First-principles data

EuC2 (space group C2/c) / HSE12s (remark: doubtful) / computed band gap 1.09 eV